chalcopyrite magnesium silicon nitride, under biaxial strain of +2.4% in the (001) plane
functional: PBEsol
out-of-plane strain normal to (001): -3.961 %

Ni5CuGa4 (P4/mmm, #123), under biaxial strain of -1.6% in the (001) plane
functional: r²SCAN
out-of-plane strain normal to (001): 2.692 %